| Crystal | Symmetry | System | Method | Result |
|---|---|---|---|---|
| (11-20) hexagonal V4CP2 surface | P-62m | outermost layer 2 P, subsurface 2 V and, on the other side, outermost layer 2 V, subsurface 3 P | r²SCAN | average surface energy 2.12 J/m2; mean tensile surface stress averaged over in-plane directions 2.0 N/m |
| (001) monoclinic Mn2Sb3Te surface | Pm | outermost layer Te, subsurface Mn and, on the other side, outermost layer Sb, subsurface Mn | r²SCAN | average surface energy 0.49 J/m2; mean tensile surface stress averaged over in-plane directions 1.3 N/m |
| (211) tetragonal CdSb2 surface | I4122 | outermost layer a half-occupied layer of Cd, subsurface Sb | r2SCAN+rVV10 | average surface energy 0.60 J/m2; mean tensile surface stress averaged over in-plane directions 0.5 N/m |
| (111) half-Heusler TiPtSn surface | F-43m | outermost layer Sn, subsurface Pt and, on the other side, outermost layer Ti, subsurface Pt | r²SCAN | average surface energy 1.63 J/m2; lowest empty surface level below the bottom of the conduction band 0.44 eV; mean tensile surface stress averaged over in-plane directions 0.1 N/m |
| (101) tetragonal Fe5Al2Si surface | I4/mmm | outermost layer Al, subsurface Fe and Fe and, on the other side, outermost layer Fe, subsurface Si | r²SCAN | average surface energy 2.17 J/m2; mean tensile surface stress averaged over in-plane directions 1.3 N/m |
| Ba2LaGeSe5 | Cmc21 | (001) surface, ending in Ba over Se and, on the other side, ending in Se over Ba | r2SCAN+rVV10 | average surface energy 0.65 J/m2; mean tensile surface stress averaged over in-plane directions 0.1 N/m |
| (001) orthorhombic PtSnTe surface | Pca21 | outermost layer Sn, subsurface Pt and, on the other side, outermost layer Te, subsurface Pt | r²SCAN | average surface energy 0.89 J/m2; mean tensile surface stress averaged over in-plane directions -0.1 N/m |
| (010) orthorhombic Er2Ni2In surface | Cmmm | outermost layer Er, subsurface Ni and, on the other side, outermost layer In, subsurface Er | r²SCAN | average surface energy 1.29 J/m2; mean tensile surface stress averaged over in-plane directions 0.7 N/m |
| (001) orthorhombic Y2IrPtSi4 surface | Amm2 | outermost layer a half-occupied layer of Y, subsurface Pt and, on the other side, outermost layer a half-occupied layer of Y, subsurface Si | r²SCAN | average surface energy 1.74 J/m2; mean tensile surface stress averaged over in-plane directions 1.5 N/m |
| (001) tetragonal LaFeGe3 surface | I4mm | outermost layer 2 Ge, subsurface Fe and, on the other side, outermost layer Ge, subsurface La | r²SCAN | average surface energy 1.11 J/m2; mean tensile surface stress averaged over in-plane directions 1.3 N/m |
| (0001) hexagonal V5P3 surface | P63/mcm | outermost layer V3P3, subsurface 2 V and, on the other side, outermost layer 2 V, subsurface V3P3 | r²SCAN | average surface energy 1.64 J/m2; mean tensile surface stress averaged over in-plane directions 2.3 N/m |
| (100) cubic MgCr2Se4 surface | Fd-3m | outermost layer a half-occupied layer of Mg, subsurface 2 Se | r²SCAN | average surface energy 0.63 J/m2; occupied surface-state energy relative to the VBM 0.45 eV; lowest empty surface level below the bottom of the conduction band 0.15 eV; mean tensile surface stress averaged over in-plane directions 0.8 N/m |
| Cs2AgBiBr6 | Fm-3m | (100) surface, ending in AgBiBr4 over Cs2Br2 and, on the other side, ending in Cs2Br2 over AgBiBr4 | r2SCAN+rVV10 | average surface energy 0.26 J/m2; mean tensile surface stress averaged over in-plane directions 0.3 N/m |
| (110) tetragonal W5Si3 surface | I4/mcm | outermost layer 2 Si, subsurface 2 W and, on the other side, outermost layer 2 W, subsurface Si | r²SCAN | average surface energy 2.44 J/m2; mean tensile surface stress averaged over in-plane directions 4.5 N/m |
| (111) FeSi-type RuSi surface | P213 | outermost layer a half-occupied layer of Ru, subsurface 3 Si and, on the other side, outermost layer a half-occupied layer of Ru, subsurface Si | r²SCAN | average surface energy 2.47 J/m2; mean tensile surface stress averaged over in-plane directions 2.3 N/m |
| (101) tetragonal HfZrO4 surface | I41md | outermost layer 2 O, subsurface 2 O and HfZr3 and, on the other side, outermost layer 2 O, subsurface 2 O and Hf3Zr | r²SCAN | average surface energy 1.31 J/m2; occupied surface-state energy relative to the VBM 0.53 eV; mean tensile surface stress averaged over in-plane directions 4.8 N/m |
| (001) orthorhombic Zr4NiN2 surface | Cmcm | outermost layer ZrNi, subsurface Zr and, on the other side, outermost layer Zr, subsurface N | r²SCAN | average surface energy 2.30 J/m2; mean tensile surface stress averaged over in-plane directions 2.4 N/m |
| (110) monoclinic La15GdO24 surface | C2 | outermost layer LaO2, subsurface La3O4 and, on the other side, outermost layer O, subsurface LaO | r²SCAN | average surface energy 0.92 J/m2; occupied surface-state energy relative to the VBM 0.35 eV; lowest empty surface level below the bottom of the conduction band 0.47 eV; mean tensile surface stress averaged over in-plane directions 0.3 N/m |
| (11-1) monoclinic Be2Si2As3P surface | C2 | outermost layer BeAs, subsurface SiAs and, on the other side, outermost layer BeSiAsP, subsurface SiAs | r²SCAN | average surface energy 1.05 J/m2; lowest empty surface level below the bottom of the conduction band 0.64 eV; mean tensile surface stress averaged over in-plane directions 0.7 N/m |
| (001) double perovskite Sr2NdSbO6 surface | - | outermost layer 2 O, subsurface NdSb and, on the other side, outermost layer O, subsurface 2 Sr | r²SCAN | average surface energy 1.13 J/m2; occupied surface-state energy relative to the VBM 0.46 eV; lowest empty surface level below the bottom of the conduction band 1.03 eV; mean tensile surface stress averaged over in-plane directions 0.9 N/m |
| (010) orthorhombic Mn5Fe3 surface | Cmmm | outermost layer 4 Mn, subsurface MnFe3 and, on the other side, outermost layer MnFe3, subsurface 4 Mn | r²SCAN | average surface energy 2.21 J/m2; mean tensile surface stress averaged over in-plane directions -0.2 N/m |
| (100) orthorhombic Ti6InSn surface | Amm2 | outermost layer Ti3In, subsurface Ti3Sn and, on the other side, outermost layer Ti3Sn, subsurface Ti3In | r²SCAN | average surface energy 1.63 J/m2; mean tensile surface stress averaged over in-plane directions 1.1 N/m |
| Se2S | C2 | (11-1) surface, ending in half a plane of Se over Se and S and, on the other side, ending in half a plane of Se over S | r2SCAN+rVV10 | average surface energy 0.24 J/m2; mean tensile surface stress averaged over in-plane directions 0.2 N/m |
| C40 TaSi2 | P6222 | (10-10) surface, ending in Ta over 2 Si and, on the other side, ending in 2 Si over Si | r²SCAN | average surface energy 2.42 J/m2; mean tensile surface stress averaged over in-plane directions 1.2 N/m |
| (0001) trigonal MnCo3Al2 surface | P-3m1 | outermost layer Co, subsurface Al, Co and Al and, on the other side, outermost layer Al, subsurface Co | r²SCAN | average surface energy 2.74 J/m2; mean tensile surface stress averaged over in-plane directions -1.0 N/m |
| Mg2NiCu3 | R-3m | (01-12) surface, ending in half a plane of Mg over 2 Cu and, on the other side, ending in half a plane of Mg over NiCu | r²SCAN | average surface energy 1.53 J/m2; mean tensile surface stress averaged over in-plane directions 0.9 N/m |
| (110) tetragonal YNiB4 surface | I4/mmm | outermost layer a half-occupied layer of B, subsurface B and Y and, on the other side, outermost layer a half-occupied layer of B, subsurface Ni | r²SCAN | average surface energy 2.49 J/m2; mean tensile surface stress averaged over in-plane directions 2.1 N/m |
| (111) cubic DySe surface | Fm-3m | outermost layer Dy, subsurface Se and, on the other side, outermost layer Se, subsurface Dy | r²SCAN | average surface energy 1.07 J/m2; mean tensile surface stress averaged over in-plane directions 0.7 N/m |
| (100) Cu3Au-type MnZn3 surface | - | outermost layer 2 Zn, subsurface MnZn and, on the other side, outermost layer MnZn, subsurface 2 Zn | r²SCAN | average surface energy 1.39 J/m2; mean tensile surface stress averaged over in-plane directions 0.6 N/m |
| (100) cubic V2MoFe surface | Fm-3m | outermost layer MoFe, subsurface 2 V and, on the other side, outermost layer 2 V, subsurface MoFe | r²SCAN | average surface energy 2.93 J/m2; mean tensile surface stress averaged over in-plane directions 1.4 N/m |
| (100) monoclinic Ca3YTi4O12 surface | Pm | outermost layer 2 O, subsurface O, CaYTi2, O, 2 O, 2 O and O and, on the other side, outermost layer 2 O, subsurface O | r²SCAN | average surface energy 1.35 J/m2; mean tensile surface stress averaged over in-plane directions 2.1 N/m |
| (0001) rhombohedral CuGeAsS surface | R3m | outermost layer Cu, subsurface S and, on the other side, outermost layer As, subsurface Ge | r²SCAN | average surface energy 0.33 J/m2; mean tensile surface stress averaged over in-plane directions 0.2 N/m |